Calculated properties

We ran r2SCAN+rVV10 on rhombohedral Cr<sub>2</sub>InKO<sub>8</sub>(0001) surface in R-3, rhombohedral (atoms: as cut, against: CdTe) and found that its ionisation potential from a semi-local functional is 6.40 eV and its electron affinity (semilocal DFT) is 3.45 eV.